Simulation summary

CsCuF4 [I4/mcm]; r2SCAN meta-GGA; energy above hull: 62 meV/atom; cohesive energy: 3.49 eV/atom; density: 3.84 g/cm³
ZrIr4Zn2Ge [P4/mmm]; r2SCAN meta-GGA; electrons per atom (filled shells, Zr 4d): 3.1; band centre from the Fermi level (filled shells, Zr 4d): -3.53 eV; electrons per atom (filled shells, Ir 5d): 8.2; band centre from the Fermi level (filled shells, Ir 5d): -3.16 eV; electrons per atom (filled shells, Zn 3d): 9.9; band centre from the Fermi level (filled shells, Zn 3d): -7.60 eV
Cl$_4$I$_2$NbRb$_2$ [Fmmm, No. 69]; r²SCAN+rVV10; energy of formation: -1.69 eV/atom
B$_6$O (boron suboxide) [Cmcm, No. 63]; r2SCAN meta-GGA; hole mass (along b): 0.38 m_e; hole mass (along a): 0.78 m_e; hole mass (along c): 0.86 m_e
RuZnZr$_6$ [I4/mmm, No. 139]; r2SCAN meta-GGA; interband ε2 (0.5 eV): 87; interband ε2 (0.75 eV): 71; interband ε2 (1 eV): 54; interband ε2 (1.25 eV): 39; interband ε2 (1.5 eV): 35; interband ε2 (2 eV): 27
Sr6Sb2ON [Fm-3m]; r²SCAN+rVV10; absorption of a small sphere in water (400 to 700 nm): 4.6 μm²/μm³; absorption of a small sphere in water (700 to 1350 nm): 14 μm²/μm³
AgCa$_5$Pd$_4$ [P4/mmm, No. 123]; r2SCAN meta-GGA; states at the Fermi level per eV per atom of its element (Ca 3d): 0.27; states at the Fermi level per eV per atom of its element (Pd 4d): 0.10; states at the Fermi level per eV per atom of its element (Ag 4d): 0.022
ordered W$_{0.5}$Mo$_{0.5}$Rh [I4/mmm, No. 139]; r2SCAN meta-GGA (remark: metallic, and in good metals electrons carry most of the heat); electronic thermal conductivity by Wiedemann Franz at 300 K: 100 W/(m K); bulk over shear modulus: 1.89; longitudinal sound speed: 6.12 km/s; transverse sound speed: 3.41 km/s; mean sound speed: 3.80 km/s; Debye temperature: 463 K; minimum lattice thermal conductivity: 1.2 W/(m K)
AgF$_6$Na$_2$ [P2$_1$/c, No. 14]; r2SCAN meta-GGA; net moment: 0.00 μB/atom
CsI$_8$Pb$_2$V [P-1, No. 2]; r²SCAN+U+rVV10; energy of formation: -0.84 eV/atom
BeHO$_5$Pu [C2/c, No. 15]; r²SCAN shifted to the HSE06 gap; onset of direct absorption at 1 per μm: 3.02 eV; calculated onset above band gap: 0.08 eV; onset of direct absorption at 10 per μm: 3.28 eV; direct absorption at 589 nm: 0.00 per μm; efficiency of an ideal solar cell 0.5 μm thick by direct absorption: 4.2 %
PdSi$_2$Ti$_2$ [C2/m, No. 12]; r2SCAN meta-GGA; states at the Fermi level per eV per atom of its element (Ti 3d): 1.08; states at the Fermi level per eV per atom of its element (Pd 4d): 0.18; states at the Fermi level per eV per atom of its element (Si 3p): 0.12
Zr6PdBi2 [P-62m]; r2SCAN meta-GGA; electrons per atom (filled shells, Bi 6p): 3.6; band centre from the Fermi level (filled shells, Bi 6p): -3.56 eV
MgPPd$_5$ [P4/mmm, No. 123]; r2SCAN meta-GGA; bulk modulus: 159 GPa
Ca$_2$Co$_3$O$_8$ [P6$_3$mc, No. 186]; r²SCAN+U; energy above hull: 134 meV/atom; density: 4.25 g/cm³
Cs$_3$F$_8$MgRb$_3$ [R-3m, No. 166]; r²SCAN + spin-orbit coupling; valence spin splitting: 0.00 meV; valence spin splitting coefficient α: 0.00 eV Å; conduction spin splitting: 0.00 meV; conduction spin splitting coefficient α: 0.00 eV Å
Cu$_2$Ge$_2$La [P4/nmm, No. 129]; r2SCAN meta-GGA; interband ε2 (3 eV): 13; interband ε2 (5 eV): 7.7
RhNb3Se6 [P6322]; r2SCAN meta-GGA; wavelength (dip in reflectance): 710 nm; reflectance (dip in reflectance): 35 %
CeMgCl6 [C2/m]; r²SCAN+rVV10 shifted to the HSE06 gap; refractive index at 589 nm (along b): 1.92; refractive index at 589 nm (at 47° from c): 2.04; refractive index at 589 nm (at 30° from a): 2.05
FeAs2O6 [C2/m]; GW (G0W0 from r²SCAN); calculated least direct gap: 2.13 eV; calculated band gap with spin-orbit coupling: 2.13 eV; quasiparticle weight at valence top: 0.67; quasiparticle weight at conduction bottom: 0.81
Ga$_3$In$_2$Sr$_3$ [Cmcm, No. 63]; r2SCAN meta-GGA; states at the Fermi level per eV per atom of its element (Sr 4d): 0.26; states at the Fermi level per eV per atom of its element (In 5s): 0.021; states at the Fermi level per eV per atom of its element (In 5p): 0.17; states at the Fermi level per eV per atom of its element (Ga 4s): 0.026; states at the Fermi level per eV per atom of its element (Ga 4p): 0.32
F$_7$InSn [P2$_1$/c, No. 14]; r2SCAN meta-GGA; hydrostatic bulk modulus: 55.2 GPa
MnRh6Ga5 [Cmmm]; r2SCAN meta-GGA; log moment slope with log volume: 0.19; hydrostatic bulk modulus: 208 GPa
FrHoCdSe3 [Cmcm]; r²SCAN+rVV10 shifted to the HSE06 gap; refractive index at long wavelengths: 2.33; electronic permittivity: 5.42; refractive index at 589 nm: 2.47; birefringence at long wavelengths: 0.121; birefringence at 589 nm: 0.157; Abbe number: 12